Simulation summary

Formula & Space group & Case & Theory & Remark & Emission FWHM at 300 K for electron capture in charge state +3 [eV] \\
\hline
SnZn$_2$O$_4$ & P4$_1$22 & Mo$_\text{Zn}$ center, at the 4a Wyckoff position with 6 O nearest neighbours, average distance 2.13 Å & DD-RSH-CAM & a lower state may be missing & 0.74 \\